Calculated properties

At the RPBE level, Re diffusion in the fcc Ir matrix, away from grain boundaries (remark: the same calculation in r2SCAN missed its lab check) shows a ΔE_sub of Re relative to the most stable Re state there of 0.00 eV.